formula; space group; case; theory; remark; γ_usf with in-plane atomic positions held fixed and relaxation along the plane normal [mJ/m²]; position of the unstable stacking fault as a fraction of the slip vector (normal relaxation only); ideal shear strength (atoms relaxed only normal to the slip plane) [GPa]
Ti; P63/mmc; slip by 1/3[-12-10] on (10-10), under 2% tensile biaxial strain in the plane; r2SCAN meta-GGA; "not checked against measurements; this method probably overstates the magnetism"; 376; 0.42; 4.81